{"compound": "amorphous InGaZnO4 of low density (4.75 g/cm³)", "system": "Ga atom (bonded to 4 O; 3.88 Å from the defect) at an O vacancy holding one H (charge +1; as H on metal; the missing O was bonded to 2 Ga and 1 Zn; nearest metals Zn at 2.0 Å, Ga at 2.5 Å, Ga at 3.3 Å, In at 3.6 Å and In at 3.7 Å)", "method": "LAK on r2SCAN geometries", "remark": "such values missed their lab check; a learned potential made the glass; includes a lasting rearrangement of the glass; the sign means little, as η is near 1", "quadrupole interaction constant C_Q of the ⁷¹Ga nucleus [MHz]": 21.2}
{"compound": "low quartz (SiO2)", "system": "H–O complex (H_i–O_i), net spin 1 μB at charge 0 and 0 μB at charge -1, in a metastable form at charge 0", "method": "DD-r2SCAN", "remark": "such values missed their lab check", "reorganisation energy λ for q = 0, starting at the q = -1 equilibrium geometry [eV]": 2.49, "reorganisation energy λ for q = -1, starting at the q = 0 equilibrium geometry [eV]": 3.14}
{"compound": "aqueous cleavage of the Ge-Ge bond of GeH3-GeH3 (a cluster model of germanium) by HF2⁻", "system": "3 further explicit waters, etchant at 1 mol/L, direct path with no adduct", "method": "ωB97M-V/SMD//B3LYP-D4", "remark": "this method missed its lab check; no saddle was found, so a constrained structure stands in for it", "electronic energy of the first transition state relative to the separated reactants (Ge-F forms and Ge-Ge breaks) [kJ/mol]": 100.6}
{"compound": "dimerized Si(100)-(2×1) slab bearing one OH per dimer along one side of the row and one H per dimer along the other", "system": "full inhibitor layer of aniline (bound by aniline → C6H6N* + H*, opening a bond of the surface), 1.18 nm² cell, 2.5 molecules per nm²", "method": "rev-vdW-DF2//r2SCAN+rVV10", "remark": "r2SCAN+rVV10 missed its lab check on layers' densities and losses; this layer may not form", "mean reaction energy per molecule [eV]": -0.72, "ΔE for re-adding the most weakly bound molecule to the layer [eV]": -0.55}
{"compound": "RuO4(g) + 4 HCHO(g) → Ru(s) + 4 CO2(g) + 4 H2(g)", "method": "rev-vdW-DF2", "remark": "this method missed its lab check, putting depositions too far uphill", "reaction energy (electronic) [eV]": -7.82, "ΔrG at 200 °C, pi = 1 bar for every gas [eV]": -9.61, "ΔrG at 300 °C, pi = 1 bar for every gas [eV]": -9.90, "ΔrG at 400 °C, pi = 1 bar for every gas [eV]": -10.20}
{"compound": "reaction MoO2(acac)2* → MoO2(acac)* + acac* on Mo(110) precovered with 9.1 H per nm²", "system": "1.75 nm² cell, acac: acetylacetonate", "method": "r2SCAN+rVV10//rev-vdW-DF2", "remark": "the same calculation in rev-vdW-DF2 missed its lab check on clean surfaces' barriers; the barrier may be too high, as the path starts above the reactants' lowest state; the path may rise further; only an estimate, as no saddle converged", "activation energy (Ea) relative to the adsorbed reactant state [eV]": 1.40, "saddle-point energy with respect to the gaseous reactant [eV]": -4.84}
{"compound": "(100)-oriented 180° domain boundary in polar orthorhombic HfO2, space group Pca2_1", "system": "with the tetragonal pattern kept and the polar layers in register, at +2% biaxial strain across the polar axis", "method": "HSE06 on r2SCAN+rVV10 geometries", "remark": "not checked against measurements", "theoretical band-gap energy (of a single domain, on the supercell's k-mesh) [eV]": 6.10, "theoretical band-gap energy (with the walls, on the supercell's k-mesh) [eV]": 6.03, "valence band edge relative to the single-domain value [eV]": 0.03, "conduction band edge energy referenced to the single-domain conduction band edge [eV]": -0.04}
{"compound": "amorphous Al2O3 with 7.2 OH/nm²", "system": "reaction O-H* + Ru(EtCp)2 → O-Ru(EtCp)* + EtCpH (Ru(EtCp)2 = bis(ethylcyclopentadienyl)ruthenium) at a full inhibitor layer of (dimethylamino)trimethylsilane (bound by SiMe3(NMe2) + H* → SiC3H9* + C2H7N; 2.7 per nm²), less one molecule per cell,, 1.11 nm² cell", "method": "HSE06-D3(BJ)//r2SCAN+rVV10", "remark": "not checked against measurements; one patch of a glass that a learned potential made; the slab has a lower form", "reaction energy from the separated reactants to the adsorbed products [eV]": 0.79, "net reaction energy with reactants and products at infinite separation [eV]": 2.08}
{"compound": "the aqueous conversion of [Co(C4H4O6)(H2O)4]⁺ (octahedral, singlet, ligand bound by 1 alcohol O and 1 carboxyl O, protonated at alcohol O and carboxyl O) to [Co(C4H5O6)(OH)(H2O)3]⁺ (octahedral, quintet, ligand bound by 1 alcohol OH and 1 carboxyl O, protonated at alcohol O, carboxyl O and coordinated alcohol O)", "system": "balanced by liquid water; ligand, in any protonation state: L-tartrate", "method": "LC-ωPBE-D3(BJ)/SMD//B3LYP-D4 with no outer waters", "remark": "not checked against measurements", "Gibbs energy change under standard-state conditions at 25 °C [kJ/mol]": 44.4}
{"compound": "β-phase Si3N4 (0001) surface functionalized with NH2 at 6.0 groups/nm² and NH at 6.0 groups/nm²", "system": "etch step (*N)2SiF2 + HCOOH(g) → (*N)SiF2(OCHO) + *NH (HCOOH breaking the Si-N back bond; once the site has reacted with 1 HF; the site also has a dative bond to *NH2), 1.50 nm² cell", "method": "HSE06-D3(BJ)//r2SCAN+rVV10 with a ωB97M-V cluster correction", "remark": "not checked against measurements", "E_ads of the reactant (negative if bound) [eV]": -0.79}
{"compound": "GaN(0001), with OH on three in four of the top Ga atoms and H2O on the rest", "system": "surface O atom (bonded to H and Ga; accepting an H bond from O; 0.1 Å below the adsorbate-free surface's top heavy atom) beside the adsorbed product of the step O-H* + HfCl4 → O-HfCl3* + HCl, coverage 0.95 per nm²", "method": "r2SCAN+rVV10", "remark": "the slab has an unscreened polarization field; the surface is metastable, as it has a lower form; the product may have lower forms", "O-H bond distance [angstrom]": 0.97, "O-Ga bond distance [angstrom]": 1.83, "H···A hydrogen-bond length (accepted from O) [angstrom]": 1.60}